Simulation summary

The (110) facet of AgMgSr2 (space group P4/mmm) (11.1 Å thick) was studied in mBEEF, where its theoretical band gap equals 0.00 eV.
A (001) film of Zr3As2 (about 10 Å thick) was studied in HLE17, where its theoretical band gap equals 0.00 eV.
The (110) facet of Co2Fe3Ni (space group P4mm) (5.2 Å thick) was studied in r2SCAN, where its theoretical band gap equals 0.00 eV.
The (11-20) facet of RhY2Zn6 (space group P-3m1) (8.4 Å thick) was studied in HSE06, where its theoretical band gap equals 0.00 eV.